First-principles data

With PET-MAD-S 1.6 (machine-learned potential), we obtain for the point defect Cl$_{Se}$ (next to 2 Ta and 1 W) in WTaS$_{3}$Se (P1) (1 out of 4) (remark: doubtful: it includes the strain energy of another functional's geometry) a substitution energy E$_{sub}$ of -0.78 eV. Calculations on InSc$_{4}$Y$_{3}$N$_{8}$ (P$\bar{4}$m2) with HSE yield a calculated largest gap near E$_{F}$ of 1.328 eV and a calculated electronic gap between occupied and empty levels of 1.328 eV.